DFT results

Br2Mo2S (No. 63) by r2SCAN+rVV10 shifted to the HSE06 gap → refractive index for 589 nm light polarised parallel to the a-axis 3.09, real part of the refractive index for E ∥ b at 589 nm 3.44, index of refraction along c at a wavelength of 589 nm 3.94
6H-PbI2 (P3m1) by r2SCAN + SOC → r2SCAN band gap with spin-orbit coupling 1.75 eV; vs expt.: PbI2 (2H, P-3m1): band gap = 2.55 eV (series limit of Wannier exciton lines, optical absorption)
AgMnSnTe3 (No. 11) by r2SCAN+rVV10 → m(Mn) 4.13 Bohr magnetons
GaPt6Sc (No. 123) by DFT-r2SCAN → real part of the dielectric function at 633 nm 7.7, ε″(633 nm) 29
NiPt2O6 (P-31m) by DFT-HSE06 → computed bandgap energy 0.0 eV
AgIrO6V (No. 163) by DFT-r2SCAN → Drude plasma energy ħΩ_p 0.72 eV, Fermi velocity v_F (rms) 1.19 ×10⁵ m/s, ρ_0 × λ 122 ×10⁻¹⁶ Ω m², smallest intraband plasma frequency 0.69 eV, max. plasma freq. 0.74 eV, ρλ product along the best axis 118 ×10⁻¹⁶ Ω m²
F7IK2 (No. 15) by DFT-r2SCAN → cell volume per atom 16 Å^3/atom
Al2BaMg5 (No. 71) by DFT-r2SCAN → enthalpy of formation -0.1 eV atom⁻¹